Simulation summary

amorphous 1:1:4 indium-gallium-zinc oxide, Zn atom (bonded to 4 O; 2.46 Å from the defect) at interstitial H (charge -1; as H on metal; nearest metals Zn at 1.6 Å, Zn at 2.0 Å, Zn at 2.5 Å, Zn at 2.7 Å and Zn at 3.1 Å)
functional: HSE06 on r2SCAN geometries
remark: such values missed their lab check; a learned potential made the glass; usually not the lowest form at this charge
quadrupole coupling C_Q of ⁶⁷Zn: 13.7 MHz